Computed values

With transition-state theory on r2SCAN+rVV10, we obtain for the reaction Mo(CO)3(cht·H)* + H2 → MoH(CO)3* + cht·H2 on amorphous SiO2 with 4.1 OH per nm², carrying the product of O-H* + Mo(cht)(CO)3 → O-Mo(CO)3(cht·H)* (surface cell area 1.45 nm², p = 10 Pa) (remark: not checked against measurements; one patch of a glass that a learned potential made; the slab has a lower form) a log10 of the net rate per site in s⁻¹, ignoring competing reactions (150 °C) of -10.3, a log10 of the net rate per site in s⁻¹, ignoring competing reactions (250 °C) of -7.9, a log10 of the net rate per site in s⁻¹, ignoring competing reactions (350 °C) of -6.3 and a log10 of the net rate per site in s⁻¹, ignoring competing reactions (450 °C) of -5.2.